First-principles data

Calculations on KNp4O12 (Im-3m) with DFT-r2SCAN yield a shortest Np–O distance of 2.07 Å and a shortest K–O distance of 2.88 Å. Calculations on Cs2RbVOF5 (I4mm) with r2SCAN+U yield an electron occupation of the 5p subshell per cesium atom of 6.0, an occupied Cs 5p band centre relative to the VBM of -7.64 eV, an electron occupation of the 4p subshell per rubidium atom of 6.0, an occupied Rb 4p band centre relative to the VBM of -9.87 eV, an electron occupation of the 3d subshell per vanadium atom of 2.9 and an occupied V 3d band centre relative to the VBM of -3.34 eV. With r2SCAN+U, we obtain for K6Na2MnW6O24·12H2O (R-3m) an average Bader volume per K atom of 19.4 Å^3, an average Bader volume per Na atom of 8.2 Å^3, an average Bader volume per Mn atom of 7.1 Å^3, an average Bader volume per W atom of 9.0 Å^3, an average Bader volume per O atom of 16.6 Å^3 and an average Bader volume per H atom of 1.9 Å^3. Calculations on Tl2BaNp3O12 (C2/m) with r2SCAN+U yield a volume of 18 A^3/atom. Calculations on LiSr2Pt2Al (Ibam) with DFT-r2SCAN yield an interband contribution to ε2 at 0.5 eV of 49, an interband contribution to ε2 at 0.75 eV of 40, an interband contribution to ε2 at 1 eV of 28, an interband contribution to ε2 at 1.25 eV of 26, an interband contribution to ε2 at 1.5 eV of 27 and an interband contribution to ε2 at 2 eV of 14. Calculations on Fe2CuAl (I4/mmm) with DFT-r2SCAN yield an average Bader volume per Fe atom of 13.1 Å^3, an average Bader volume per Cu atom of 14.8 Å^3 and an average Bader volume per Al atom of 7.6 Å^3. Calculations on GdDyCCl2 (P3m1) with r2SCAN+rVV10 yield a hole eff. mass (ab plane) of 0.93 m₀ and an effective mass of holes in the c direction of 42 m₀. Calculations on Na3In3CrBr8 (C2/m) with r2SCAN+U+rVV10 yield a saturation magnetisation μ_0M_s of 0.10 T. With r2SCAN + spin-orbit coupling, we obtain for Ba3Al2ZrO8 (P-3m1) an energy separation of the spin-split valence bands of 0.00 meV, a k-linear spin-splitting coefficient of the valence band of 0.00 eV Å, a conduction-band split-off energy of 0.071 eV, a spin splitting of the conduction band of 0.00 meV and a conduction-band spin-splitting coefficient α of 0.00 eV Å. Calculations on CoNiP (Pnma) with DFT-r2SCAN yield an electron occupation of the 3d subshell per cobalt atom of 8.0, a centre of gravity of the occupied Co 3d states with respect to the Fermi energy of -1.84 eV, an electron occupation of the 3d subshell per nickel atom of 8.8, a centre of gravity of the occupied Ni 3d states with respect to the Fermi energy of -2.98 eV, an electron occupation of the 3p subshell per phosphorus atom of 3.8 and a centre of gravity of the occupied P 3p states with respect to the Fermi energy of -6.05 eV. Calculations on KZnScTe3 (Cmcm) with r2SCAN+rVV10 yield an electron occupation of the 3p subshell per potassium atom of 6.0, an occupied K 3p band centre relative to the VBM of -14.27 eV, an electron occupation of the 3d subshell per zinc atom of 10, an occupied Zn 3d band centre relative to the VBM of -7.21 eV, an electron occupation of the 3d subshell per scandium atom of 1.7 and an occupied Sc 3d band centre relative to the VBM of -2.31 eV. Calculations on La2Pt4Ga3Bi (P-4m2) with DFT-r2SCAN yield an absolute value of the nuclear quadrupole coupling constant of bismuth of 283 MHz and a highest Bi NQR frequency of 47.2 MHz. Calculations on the 121Sb Mössbauer spectrum of ScRhPdSb (F-43m) with DFT-r2SCAN yield a chemical isomer shift of antimony with respect to InSb of 2.68 mm/s and a Sb Mössbauer quadrupole coupling constant e²qQ of 0.00 mm/s. Calculations on Zr2AgC (R-3m) with DFT-r2SCAN yield a zirconium electric field gradient (Vzz) of 4.25 ×10²¹ V/m², a Zr quadrupolar asymmetry parameter ηQ of 0.00, an absolute value of the nuclear quadrupole coupling constant of zirconium of 18.1 MHz, a highest Zr NQR frequency of 5.42 MHz, a silver electric field gradient (Vzz) of -5.74 ×10²¹ V/m² and an Ag quadrupolar asymmetry parameter ηQ of 0.00. With DFT-r2SCAN, we obtain for alpha′H-dicalcium silicate a conduction-band effective mass of 0.46 m₀. Calculations on VW3Cr2 (P4/mmm) with DFT-r2SCAN yield an average Bader volume per V atom of 9.9 Å^3, an average Bader volume per W atom of 17.3 Å^3 and an average Bader volume per Cr atom of 10.8 Å^3. With DFT-r2SCAN, we obtain for rhodium(III) sulfide (R-3c) an incompressibility of 154 GPa. Calculations on Sr5InGa5 (P-6m2) with DFT-r2SCAN yield a shear modulus μ of 20.4 GPa, a tensile modulus of 51.6 GPa, a Poisson's ratio of 0.26, a density of 4.86 g/cm³, a bulk modulus of 36.3 GPa and a universal elastic anisotropy (AU) of 0.01. With DFT-r2SCAN, we obtain for LaNbO4 (I41/a) an electron occupation of the 5d subshell per lanthanum atom of 1.1, an occupied La 5d band centre relative to the VBM of -2.52 eV, an electron occupation of the 4f subshell per lanthanum atom of 0.2, an occupied La 4f band centre relative to the VBM of -1.56 eV, an electron occupation of the 4d subshell per niobium atom of 2.6 and an occupied Nb 4d band centre relative to the VBM of -2.99 eV. Calculations on Ba6Pt2P (C2/m) with r2SCAN+rVV10 yield an average Bader volume per Ba atom of 47.4 Å^3, an average Bader volume per Pt atom of 44.7 Å^3 and an average Bader volume per P atom of 43.4 Å^3. With r2SCAN+rVV10, we obtain for BAsO3 (P-1) an electron DOS effective mass of 2.7 m₀, an effective density of states for electrons at T = 300 K of 1.1e+20 per cm³, a gap to the next-higher conduction band of 0.55 eV, a mh of 2.1 m₀, an effective hole mass for density of states calculations of 5.0 m₀ and an effective density of states at the valence band edge at 300 K of 2.8e+20 per cm³. With DFT-r2SCAN, we obtain for ScZn2Al (Amm2) a volume of 16 A^3/atom. With r2SCAN shifted to the HSE06 gap, we obtain for thallium titanyl phosphate (Pnna) a direct optical absorption onset E_onset at 1 μm⁻¹ of 3.84 eV, a computed absorption threshold measured from the band-gap energy of 0.27 eV, a direct optical absorption onset E_onset at 10 μm⁻¹ of 4.10 eV, a direct-transition absorption coefficient α(589 nm) of 0.00 per μm and a theoretical maximum power conversion efficiency of a 0.5 μm thick solar cell from direct absorption of 0.3 %. Calculations on the 99Ru nuclear gamma resonance (NGR) spectrum of ScNiRuZn (Pmmm) with DFT-r2SCAN yield an isomer shift (IS) at the Ru site relative to Ru metal of -0.33 mm/s, a Ru Mössbauer quadrupole coupling constant e²qQ of 0.49 mm/s, a ruthenium electric field gradient (Vzz) of 6.37 ×10²¹ V/m² and a Ru quadrupolar asymmetry parameter ηQ of 1. Calculations on ScSn2 (I41/amd) with DFT-r2SCAN yield a σ_abs/V for a small spherical nanoparticle in water at λ = 400–700 nm of 13 μm²/μm³ and a σ_abs/V for a small spherical nanoparticle in water at λ = 700–1350 nm of 4.4 μm²/μm³. Calculations on Ag3Zn3Ga2 (C2/m) with DFT-r2SCAN yield an average Ag Bader charge of -0.23 e, an average Zn Bader charge of 0.16 e and an average Ga Bader charge of 0.11 e. With r2SCAN+rVV10, we obtain for BiSb2Te4 (R-3m) a partial DOS of Bi 6s states at EF per eV and Bi atom of 0.003, a partial DOS of Bi 6p states at EF per eV and Bi atom of 0.88, a partial DOS of Sb 5s states at EF per eV and Sb atom of 0.027, a partial DOS of Sb 5p states at EF per eV and Sb atom of 0.64, a partial DOS of Te 5s states at EF per eV and Te atom of 0.055 and a partial DOS of Te 5p states at EF per eV and Te atom of 0.22. Calculations on K2MgZrSe4 (P2/m) with r2SCAN+rVV10 shifted to the HSE06 gap yield an index of refraction along b at a wavelength of 589 nm of 2.53, a refractive index at 589 nm at 29° to the c axis of 2.53 and an index of refraction at 589 nm along a principal axis tilted 12° from a of 2.94. Calculations on CeAg3Cl7 (Cm) with r2SCAN + spin-orbit coupling yield an energy separation of the spin-split valence bands of 15 meV, a k-linear spin-splitting coefficient of the valence band of 0.17 eV Å and a spin splitting of the conduction band of 13 meV. Calculations on Cs3CaIn3I8 (R-3m) with r2SCAN+rVV10 yield a shortest Ca–I distance of 3.16 Å, a shortest In–I distance of 3.47 Å and a shortest Cs–I distance of 3.77 Å. With DFT-r2SCAN, we obtain for Ru5Zn2B4 (Pbam) a Drude plasma energy ħΩ_p of 3.01 eV, a root mean square (RMS) electron velocity on the Fermi surface of 3.14 ×10⁵ m/s, a bulk resistivity × electron mean free path of 19.7 ×10⁻¹⁶ Ω m², a minimum plasma frequency of 2.60 eV, a largest intraband plasma frequency of 3.53 eV and a ρλ along the most favorable axis of 14.2 ×10⁻¹⁶ Ω m². Calculations on BiAsS3 (Pnma) with r2SCAN+rVV10 yield an electron occupation of the 3p subshell per sulfur atom of 4.6 and an occupied S 3p band centre relative to the VBM of -2.91 eV.